Simulation summary

According to HSE, Ga4BSb5 [R3m, rhombohedral] has an E_f of -0.03 eV/atom.
At the LAK level, TiCoSi [P6_3mc, hexagonal] shows an E_f of -0.51 eV/atom.
At the r²SCAN level, LiZrRuBi [F-43m, cubic] shows an E_f of -0.45 eV/atom.
According to DFT-LDA, Ag3Al [P6_3/mmc, hexagonal] (remark: doubtful: it includes the strain energy of another functional's geometry) has an E_f of -0.09 eV/atom.
According to r2SCAN+D3(BJ), Ti3S3Se2Te [P3m1, trigonal] has an E_f of -1.21 eV/atom.
According to HSE, Ta2HfVN4 [P4mm, tetragonal] (remark: doubtful: it includes the strain energy of another functional's geometry) has an E_f of -1.16 eV/atom.
At the r²SCAN level, AgMgZnGaS4 [I-4] shows an E_f of -0.99 eV/atom.
At the BLYP level, TlSbTe2 [R3m] shows an E_f of -0.23 eV/atom.
At the DFT-LDA level, KB2BiO6 [R-3, rhombohedral] (remark: doubtful: it includes the strain energy of another functional's geometry) shows an E_f of -2.13 eV/atom.
At the SCAN level, In4B2N4AsP [Cm, monoclinic] (remark: doubtful: it includes the strain energy of another functional's geometry) shows an E_f of -0.19 eV/atom.
According to DFT-LDA, BaCaZn2Ag2 [P-3m1, trigonal] has an E_f of -0.24 eV/atom.
According to SevenNet-l3i5 (machine-learned potential), CaLiLuIn [F-43m, cubic] has an E_f of -0.26 eV/atom.
At the DFT-LDA level, Y2PSb [P4/mmm] shows an E_f of -1.40 eV/atom.
At the MS-PBEl level, TiRh4Zn2Ga [P4/mmm, tetragonal] (remark: doubtful: it includes the strain energy of another functional's geometry) shows an E_f of -0.76 eV/atom.
At the HSE level, Ag2CdSnSSe3 [Cm, monoclinic] shows an E_f of -0.45 eV/atom.
At the r²SCAN level, Ti3O [R-3c, rhombohedral] shows an E_f of -1.53 eV/atom.
According to r2SCAN+D3(BJ), KAlTe2 [I4/mcm, tetragonal] has an E_f of -0.96 eV/atom.
According to r²SCAN, Sr6AuN [C2/m] has an E_f of -0.43 eV/atom.
At the HSE level, In2SeI4 [I4/mmm] shows an E_f of -0.33 eV/atom.
At the GGA-PBEsol level, TiIr2Al [I4/mmm, tetragonal] shows an E_f of -0.97 eV/atom.
According to GGA-PBEsol, ZnIn4P4Se [R3m, rhombohedral] has an E_f of -0.29 eV/atom.
According to MACE-MPA-0 (machine-learned potential), V2InN [P6_3/mmc, hexagonal] has an E_f of -0.62 eV/atom.
At the DFT-LDA level, PbZn3S3Te [P3m1, trigonal] (remark: doubtful: it includes the strain energy of another functional's geometry) shows an E_f of -0.54 eV/atom.
According to r²SCAN, Al6Si5 [R-3c, rhombohedral] has an E_f of 0.14 eV/atom.
At the GGA-PBEsol level, CaGeF6 [R-3, rhombohedral] shows an E_f of -3.08 eV/atom.
According to N12, LiAlI4 [I-4] (remark: doubtful: it relaxed to a cell whose proportions differ from the given one's by over 8%) has an E_f of -0.82 eV/atom.
At the r²SCAN level, Mn3WB8 [Fmmm, orthorhombic] shows an E_f of -0.25 eV/atom.
At the GGA-PBEsol level, In6P5Sb [P3m1, trigonal] shows an E_f of -0.15 eV/atom.
At the PET-OMat-S (machine-learned potential) level, CsCaP [P4/nmm, tetragonal] shows an E_f of -0.81 eV/atom.
At the WC level, SnSi3Ge6 [Cm, monoclinic] (remark: doubtful: it includes the strain energy of another functional's geometry) shows an E_f of 0.04 eV/atom.
According to DFT-LDA, Al3GaPAsSb2 [Amm2, orthorhombic] has an E_f of -0.25 eV/atom.
According to r²SCAN, BaCa5HfO8 [Immm, orthorhombic] has an E_f of -3.23 eV/atom.